## tetragonal ordered MoGe$_{0.5}$Si$_{1.5}$ [No. 99]
DFT-PBEsol results
DOS within ~0.2 eV of E$_{F}$: 0.103 states/eV per atom
G$_{VRH}$: 176.4 GPa
Hill-averaged Young's modulus: 412.6 GPa
elastic stiffness coefficient c$_{11}$: 390.7 GPa
elastic stiffness coefficient c$_{12}$: 122.2 GPa
elastic stiffness coefficient c$_{13}$: 94.54 GPa